Simulation summary

Crystal & Space group & System & Functional & Remark & Result \\
\hline
(101)-oriented α-cristobalite SiO$_{2}$ with a single-silanol surface concentration of 4.9 × 10¹⁴ cm⁻² & - & O atom (in C6H13O3V; bonded to V) of the adsorbed product of the step O-VO(OiPr)2* + H → O-VO(OiPr)(OCMe2)* + H2 (earlier: VO(OiPr)3 binds at O-H and loses OiPr as iPrOH), θ = 0.61 nm⁻² & HSE06 ΔSCF on r2SCAN+rVV10 geometries & its lab check passed, but had no case like this; the product may have lower forms & O 1s core-level binding energy (CLBE, from the surface's pre-adsorption vacuum level, aligned to one measured peak) 535.75 eV; O 1s binding energy shift relative to the substrate peak -2.20 eV \\
ZrO$_{2}$ with the antipolar Pbca structure & - & film constrained in plane to the (011) net of the polar phase, biaxially strained by -2%, in its own energetically favored orientation & HSE06 on r2SCAN+rVV10 geometries & not checked against measurements & total energy difference with respect to the Pca2_1 ferroelectric film -13.3 meV per formula unit \\
N on O's site near the interface of Al2O3 on GaN(0001) & - & 1.1 Å into the amorphous Al2O3 from interface 1, the Ga face, (0001), of GaN against Al2O3, at a site bonded to 2 Al + 1 Ga & hybrid DFT (HSE06) & one site in one model & net magnetic moment (spin only) in charge state +3 2 μB; nearest-neighbor distance of the N atom, to O, charge state +3 1.233 angstrom; atomic charge of N in the intrinsic atomic orbital basis, charge state +3 -0.07 e; largest Hirshfeld atomic magnetic moment, on N, in charge state +3 1.16 μB \\
4H-silicon carbide & No. 186 & H interstitial complexed with a vanadium substitutional on Si, 4H polytype, charge +2, on the Si site with 4 C at 1.88 to 1.89 Å, atom: C with 1 H at 1.09 Å and 3 Si at 1.87 Å, 1.1 Å from the defect & DFT (r2SCAN) & - & QTAIM atomic charge of C in the ground state -1.95 e; change in C Bader charge relative to the perfect crystal 0.78 e \\
the aqueous equilibrium [CeF3(H2O)4] + F⁻ ⇌ [CeF4(H2O)3]⁻ + H2O & - & - & PBE0-D3(BJ)/SMD//B3LYP-D4 with no outer waters & the same calculation in ωB97M-V/SMD missed its lab check; the method's mean absolute error on like measurements is 10.0 log units & common logarithm of the equilibrium binding constant at 25 °C 10.3 \\
InGaZnO4 & P2/m & N on O's site next to W on In's site, Ga and Zn ordered in rows, charge +1, spin 1/2, on the In site with 6 O at a mean 2.19 Å and the O site with 1 Ga and 3 In at a mean 2.15 Å, about Cs symmetry, nucleus: In with 6 O at 2.15 to 2.23 Å, 3.32 Å from the atom with the most spin, mean of 2 alike & PBEsol on HSE06 geometries & sensitive to the k-mesh; the isotropic part lacks core polarization & ¹¹⁵In isotropic hyperfine constant 919 MHz; b(¹¹⁵In) (A∥ = a + 2b) 6.83 MHz \\
clean InP(110) surface & - & C atom (bonded to 3 H and N; one of 4 alike) of intact adsorbed SiMe2(NMe2)2, θ = 0.68 nm⁻² & r2SCAN+rVV10 & - & shortest C–H bond length 1.09 angstrom; largest bonded C–H distance 1.10 angstrom; r(C-N) 1.45 angstrom; height h above the top non-H atom of the adsorbate-free slab 3.7 angstrom \\
MgZnO2 & Pmc21 & Be on Zn's site, an ordered alloy, in the growth that favours it most, with chemical potentials relative to the elements of -2.67 eV for Be and 0 eV for Zn & r2SCAN with HSE06 band edges & the host itself is unstable; the chemical potentials are unsure; not checked against measurements & defect formation energy of the +2 charge state for E$_{F}$ at the valence band edge 0.93 eV; defect formation energy of the 0 charge state for E$_{F}$ at the valence band edge 0.70 eV; defect formation energy at mid-gap 0.70 eV \\
bixbyite indium oxide & - & Sn substitutional on In complexed with a C substitutional on O, charge 0, spin 1/2, on the In site with 6 O at a mean 2.18 Å, about C1 symmetry, nucleus: C with 1 Sn at 2.12 Å and 3 In at 2.15 to 2.40 Å, part of the defect and with the most spin & hybrid DFT (HSE06) & - & smallest-magnitude principal component of the carbon-13 HFC tensor -0.32 MHz; middle principal component of the carbon-13 HFC tensor (ordered by magnitude) 0.64 MHz; ¹³C hyperfine principal value A$_{zz}$ (largest in magnitude) 174 MHz; core spin-polarisation contribution to the ¹³C Fermi contact term -68.8 MHz \\
Ir(cod)Cp adsorbed on Ir(111) precovered with 7.4 O per nm² & - & 1.61 nm² cell, cod: 1,5-cyclooctadiene & rev-vdW-DF2 & this method missed its lab check on clean surfaces & formation energy (against Ir(cod)Cp(g)) -1.50 eV; E$_{ads}$ − E$_{ads}$(clean surface), positive if weaker -0.29 eV \\
reaction Ga(CH$_{3}$)$_{3}$(g) + Si$_{2}$Cl$_{6}$(g) → Ga(SiCl$_{3}$)(CH$_{3}$)$_{2}$(g) + SiCl$_{3}$CH$_{3}$(g) & - & - & ωB97M-V//ωB97X-D3(BJ) & - & κ$_{Eck}$ at 100 °C for the highest-lying TS 1; κ$_{Eck}$ at 200 °C for the highest-lying TS 1; κ$_{Eck}$ at 300 °C for the highest-lying TS 1; κ$_{Eck}$ at 400 °C for the highest-lying TS 1 \\
amorphous In-Ga-Zn-O (In:Ga:Zn = 1:2:1) & - & O atom (neighbours Ga at 1.85 Å (which has 4 O), Zn at 1.91 Å (4 O), In at 2.18 Å (6 O)), undefected host, quenched structure no. 8 & r2SCAN ΔSCF & not checked against measurements; a learned potential made the glass & O 1s core-level binding energy shift relative to the O average in the defect-free film -0.09 eV \\
bare β-Ga2O3(010) & - & band of the rock of CH3 bonded to Si (mixed with the antisymmetric Si-C stretch of CH3 bonded to Si; the 3rd highest in wavenumber of 3 such; 2 modes per cell) at the reacting site after the step SiMe3(NMe2) → SiMe3* + NMe2*, 1.4 nm² cell & r2SCAN+rVV10 & the product may have lower forms & contribution of the assigned motion to the band 76 % \\
hydroxylated monoclinic HfO$_{2}$($\bar{1}$11) surface (2.3 terminal OH/nm², 2.3 bridging OH/nm²) & - & N atom (in C4H12NSi; bonded to 2 C and Si, and to Hf of the surface) of the adsorbed product of the step O-H* + SiH2(NEt2)2 → O-SiH2(NEt2)* + HNEt2, θ = 0.76 nm⁻² & r2SCAN on r2SCAN+rVV10 geometries & the product may have lower forms & Q$_{Bader}$ of N (ground state) -1.48 e; q$_{Bader}$(N) with the core hole (hole charge included) -1.31 e; Bader electron gain ΔN of the adsorbate in response to core ionization (overestimates the transferred charge) 0.19 \\
amorphous In-Ga-Zn oxide (In:Ga:Zn = 1:4:1) & - & Ga atom (bonded to 4 O; 3.55 Å from the defect) at an O vacancy holding two H (charge +2; as one H on metal and a hydroxyl; the missing O was bonded to 1 In, 1 Ga and 2 Zn; nearest metals Zn at 1.9 Å, Zn at 2.0 Å, Ga at 2.2 Å, In at 2.4 Å and Ga at 3.5 Å) & DFT (r2SCAN) & not checked against measurements; a learned potential made the glass; the structure isn't a minimum in HSE06; without the cell's charged background, about 0.2 eV higher per unit of positive charge; with the core hole its sign may differ & initial-state ΔBE(Ga 1s) vs. the Ga mean in the defect-free film 0.10 eV; Ga 1s BE shift (initial state only, same atom, defective minus pristine) 0.14 eV \\
Pt(acac)2 + SiH$_{2}$Cl$_{2}$ → Pt(SiHCl$_{2}$)(acac) + Hacac (gas-phase silylation) & - & Hacac: acetylacetone (enol), acac: acetylacetonate & transition-state theory with Eckart tunneling on ωB97M-V//ωB97X-D3(BJ) & not checked against measurements & log10 of the reaction efficiency k/k$_{coll}$ at 100 °C in the high-pressure limit -19.0; log10 of the reaction efficiency k/k$_{coll}$ at 200 °C in the high-pressure limit -16.0; log10 of the reaction efficiency k/k$_{coll}$ at 300 °C in the high-pressure limit -14.0; log10 of the reaction efficiency k/k$_{coll}$ at 400 °C in the high-pressure limit -12.6 \\
the aqueous cleavage of the Nb-O bond of NbO(OH)2-ONbO(OH)2 (a cluster model of Nb2O5) by acid hydrolysis with H3O⁺ & - & 3 further explicit waters, etchant at 1 mol/L, hydrolysis & r2SCAN-D4/SMD//B3LYP-D4 & this method missed its lab check; the change with temperature is unreliable; the metal has fewer neighbors than in many solids, so may react far more easily than its film; the metal may hold too few waters; ωB97M-V's barriers on metals are below measured ones; forms with a further bridge, which can be much lower, were left out & log10 of the per-bond transition state theory rate in s⁻¹ at 80 °C in 1 M etchant 8.6; log10 of the per-bond transition state theory rate in s⁻¹ at 160 °C in 1 M etchant 8.5 \\
cubic Y2O3 & Ia-3 & vacancy of O next to a vacancy of Y, charge -2, spin 1/2, on the Y site with 6 O at a mean 2.28 Å, about C1 symmetry, nucleus: Y with 5 O at 2.11 to 2.34 Å, 3.7 Å from the atom with the most spin & r2SCAN on HSE06 geometries & hardly checked against measurements for such a metal; the orbital term is left out, and may be large; the isotropic part lacks core polarization & isotropic part of the ⁸⁹Y hyperfine tensor -32.4 MHz; anisotropic ⁸⁹Y hyperfine parameter b (A∥ = a + 2b) -4.27 MHz \\
tantalum disilicide & No. 180 & - & PBEsol on rescaled r2SCAN geometries & not checked against measurements & bulk Sharvin conductance per unit area in the [0001] direction at 300 K 0.344 ×10¹⁵ S/m² \\
amorphous In-Ga-Zn-O (In:Ga:Zn = 5:1:6) & - & O atom (bonded to 2 Ga and 1 Zn; 3.28 Å from the defect) at interstitial H (charge -1; as H on metal; nearest metals In at 1.9 Å, In at 2.1 Å, Zn at 2.7 Å, Zn at 2.9 Å and In at 3.1 Å) & DFT (r2SCAN) & not checked against measurements; a learned potential made the glass; usually not the lowest form at this charge; without the cell's charged background, about 0.2 eV higher per unit of positive charge; with the core hole its sign may differ & initial-state ΔBE(O 1s) vs. the O mean in the defect-free film 0.43 eV; O 1s BE shift (initial state only, same atom, defective minus pristine) 0.04 eV \\
short-circuited Mo(110)/wurtzite Al$_{0.67}$Sc$_{0.33}$N(0001)/Mo(110) capacitor & - & 8 cation planes thick, ordered alloy with zigzag chains of the rarer cation, bcc Mo strained to fit the film, abrupt single-domain model, polarized from bottom to top, with one N vacancy in the layer of cation plane 3 from the bottom, one per 83 Å², neutral cell, planes counted from the interface that the polarization points away from & r2SCAN+rVV10 & not checked against measurements & energy shift of the bands in cation layer 7 upon defect formation (E$_{F}$ set to zero) -0.08 eV; energy shift of the bands in cation layer 8 upon defect formation (E$_{F}$ set to zero) -0.02 eV \\
anatase titanium dioxide & No. 141 & Co substitutional on Ti, charge -2, spin 3/2, about C2 symmetry, nucleus: Ti with 6 O at 1.83 to 2.00 Å, 3.76 Å from the atom with the most spin, mean of 2 alike & DD-PBE0 on HSE06 geometries & not checked against measurements & ⁴⁷Ti quadrupolar coupling constant -23.3 MHz \\
a-GaZnO (Ga:Zn = 1:5) & - & O atom (bonded to 2 Ga and 1 Zn; 3.64 Å from the defect) at interstitial H (charge -1; as a hydroxyl; nearest metals Zn at 2.5 Å, Zn at 2.5 Å, Zn at 2.6 Å, Zn at 2.6 Å and Zn at 2.9 Å) & DFT (r2SCAN) & not checked against measurements; a learned potential made the glass; it may ionize in a larger cell; metals trap two of the electrons, and in HSE06 such forms are almost never as stable as charge +1; includes a lasting rearrangement of the glass; without the cell's charged background, about 0.2 eV higher per unit of positive charge; with the core hole its sign may differ & initial-state ΔBE(O 1s) vs. the O mean in the defect-free film 0.04 eV; O 1s BE shift (initial state only, same atom, defective minus pristine) 0.03 eV \\
a-InGaO (In:Ga = 3:1) & - & O atom (bonded to 1 In and 2 Ga at 1.82 to 2.14 Å), undefected host, quenched structure no. 5 & HSE06 on r2SCAN geometries & such values missed their lab check; a learned potential made the glass & ¹⁷O QCC (C_Q) 5.89 MHz \\
amorphous In-Ga-Zn-O (In:Ga:Zn = 1:3:6) & - & H atom (of a hydroxyl; nearest O at 1.022 and 1.51 Å; its O has Ga at 1.87 Å (which has 5 O), Zn at 2.05 Å (4 O)) at interstitial H (charge +1; as a hydroxyl; nearest metals Ga at 2.4 Å, Ga at 2.5 Å, Zn at 2.6 Å, Zn at 2.7 Å and Ga at 2.9 Å) & HSE06 on r2SCAN geometries & such values missed their lab check, which had only other elements; a learned potential made the glass & ²H C_Q 0.146 MHz; quadrupolar asymmetry parameter η$_{Q}$ 0.10 \\
pristine Pt(111) & - & surface Pt atom (bonded to 9 Pt, and to C and 2 Co of the adsorbate; 0.2 Å above the adsorbate-free surface's top heavy atom) beside the adsorbed product of the step CCTBA → CO* + C11H10Co2O5* (CCTBA dissociates at its Co-C bond), θ = 0.94 nm⁻² & RPBE ΔSCF on r2SCAN+rVV10 geometries & its lab check passed, but had no case like this; the program warned about the relaxation's electronic state; the product may have lower forms & Pt 4f7/2 BE (vs. E$_{F}$, one-point calibration to experiment) 71.61 eV; Pt 4f7/2 binding energy shift relative to the substrate peak 0.55 eV \\
a-GaZnO (Ga:Zn = 2:1) & - & O atom (bonded to 2 Ga and 1 Zn; 3.19 Å from the defect) at an O vacancy (charge +2; the missing O was bonded to 2 Ga and 2 Zn; nearest metals Ga at 2.1 Å, Ga at 2.3 Å, Zn at 2.4 Å, Zn at 2.7 Å and Ga at 3.6 Å) & LAK on r2SCAN geometries & such values missed their lab check; a learned potential made the glass & ¹⁷O QCC (C_Q) 3.50 MHz \\
h-BN & P63/mmc & B on N's site next to interstitial H, at the measured lattice, charge 0, spin 1/2, about Cs symmetry & PBEsol on HSE06 geometries & - & total boron spin population 0.71 electrons; total hydrogen spin population 0.07 electrons; total nitrogen spin population 0.22 electrons \\
one adsorbed molybdenum atom at a step with a triangular microfacet (B type) on the (0001) surface of zirconium & - & - & r2SCAN+rVV10 & this method missed its lab check on barriers; the adatom is metastable, as it's lower once it enters or rearranges the surface; it may sink or react before it hops; the slab's magnetism may be an artefact & activation energy for adatom hopping on the upper terrace 0.265 eV; E$_{a}$ for hopping along the step foot 0.226 eV \\
a-InZnO (In:Zn = 1:2) & - & Zn atom (bonded to 4 O; 3.38 Å from the defect) at an O vacancy (charge 0; the missing O was bonded to 2 In and 2 Zn; nearest metals Zn at 1.7 Å, In at 2.1 Å, In at 2.1 Å, Zn at 2.7 Å and Zn at 3.3 Å) & LAK on r2SCAN geometries & such values missed their lab check; a learned potential made the glass; it may ionize in a larger cell & C_Q (e²qQ/h) of ⁶⁷Zn 14.3 MHz \\
N2H4 adsorbed on Mo(110) precovered with 2.3 (EtCp) per nm² & - & 1.75 nm² cell & r2SCAN+rVV10//rev-vdW-DF2 & the same calculation in rev-vdW-DF2 missed its lab check on clean surfaces & adsorption energy E$_{ads}$ (negative = bound) -1.13 eV \\
intermetallic OsAl & No. 221 & I interstitial, energetically most favorable site, I dislodges Al and takes its place, 8 Os and 7 Al around I, host Al moved off regular sites, for HI decomposing to dissolved I and free H$_{2}$ & RPBE on rescaled r2SCAN geometries & not checked against measurements; the lowest interstitial has a host atom off its site, which may take a high barrier to reach; the small cell strains the interstitial, raising its energy & solution energy without ZPE correction 10.22 eV; impurity solution energy after r2SCAN zero-point correction 10.25 eV \\